DFT results

Q: What does DFT (PBE) give for YbNaSe2 (space group R-3m) (-3% [1-100] uniaxial strain, lateral dimensions fixed)?
A: The average distance from each atom to its closest neighbor is 2.839 Å, the shortest Yb nearest-neighbour distance is 2.798 Å and the longest center-to-vertex distance in the Yb coordination polyhedron is 2.827 Å.